Computed values

| formula | space group | case | method | remark | surface energy per unit area [J/m^2] |
|---|---|---|---|---|---|
| Zr8O3N2 | R-3m | (0001) surface | DFT-r2SCAN | - | 1.64 |
| TiV₂C(021) | Cmcm, orthorhombic | - | DFT-r2SCAN | - | 2.57 |
| V₃Al₂C(211) | P4₁32, cubic | - | DFT-r2SCAN | - | 2.58 |
| La₂NiPtO₆(011) | P2₁/c, monoclinic | - | DFT-r2SCAN | - | 1.37 |
| Cd₄MnTe₅(110) | I4̄, tetragonal | - | r²SCAN+rVV10 | - | 0.44 |
| NiAl₂O₄(110) | Imma, orthorhombic | - | r²SCAN+U | may be polar | 1.89 |
| ScZr₂Sn(041) | Cmcm, orthorhombic | - | DFT-r2SCAN | - | 1.40 |
| Ga2SiSe | I-42d | (110) surface | r²SCAN+rVV10 | - | 0.84 |
| Lu6N5 | C2/m | (021) surface | DFT-r2SCAN | - | 1.79 |
| YVO3 | Pnma | (100) surface | r²SCAN+U+rVV10 | - | 1.76 |
| WAlB MAB phase(111) | - | - | DFT-r2SCAN | - | 2.17 |
| La₂Ni₉Al(111) | Cmmm, orthorhombic | - | DFT-r2SCAN | - | 1.79 |